DFT results

optB88-vdW//rev-vdW-DF2 run on cyclo[C(CHC)CH(O)CHCCHCH]_ad + O_ad → cyclo[C(CHC)CH(O)CHCCCH]_ad + OH_ad on the (10-11) surface of Ru (remark: not checked against measurements) finished: reaction energy (each species adsorbed separately) = 0.61 eV
rev-vdW-DF2 run on the reaction cyclo[C(C)CHCHCHCH]* → CHCHCHCHCC* on Mo(110) (remark: not checked against measurements) finished: reaction energy (each species adsorbed separately) = -0.55 eV
r2SCAN+rVV10 run on (101)-oriented α-cristobalite SiO2 capped with 4.9 NH2 per nm² of surface, reaction N-H* + MoCl5 → N-MoCl4* + HCl, 1.63 nm² surface unit cell (remark: not checked against measurements; the slab has a lower form; the surface is metastable, as it has a lower form) finished: reaction energy (from the separated reactants to the separated products) = -0.43 eV, reaction energy (from the separated reactants to the separated products, with the surface annealed) = -1.15 eV